Computed values

finite-field PBEsol run on Ge(100)-(2×1) with coadsorbed SH and H (one pair per dimer, all SH along one edge of the dimer row), those unreacted Ge-H bonds that were held in place (4 per cell) around the step S-H* + SiMe3(NMe2) → S-SiMe3* + HNMe2, simulation cell of 1.3 nm² (remark: not checked against measurements; each bond is taken as a local mode) finished: sum of the infrared intensities of their stretching vibrations before the step, for light polarized along the surface normal = 37 km/mol
ωB97M-V/SMD//B3LYP-D4 with no outer waters run on [In(C3H2O4)3]3− in water, octahedral, singlet, ligand bound by 6 carboxyl O; ligand, in any protonation state: malonate finished: In IAO atomic charge = 1.49 e, mean intrinsic atomic orbital charge per malonate ligand = -1.50 e
ωB97M-V//ωB97X-D3(BJ) run on the gas-phase dissociative ionization e⁻ + Ti(CH2Ph)Cl3 → Ti(CH2Ph)Cl2 + Cl⁺ + 2 e⁻ (remark: not checked against measurements) finished: 0 K thermochemical limit for the reaction = 16.70 eV
r2SCAN+rVV10//rev-vdW-DF2 run on the reaction 4 Ti(CH3)Cl3(g) + NH3(g) → TiN(s) + 3 TiCl4(g) + CH3(g) + 3 CH4(g) (remark: this method missed its lab check, putting depositions too far uphill) finished: ΔEel for the reaction = -3.24 eV, ΔrG at 200 °C, pi = 1 bar for every gas = -3.95 eV, ΔrG at 300 °C, pi = 1 bar for every gas = -4.08 eV, ΔrG at 400 °C, pi = 1 bar for every gas = -4.20 eV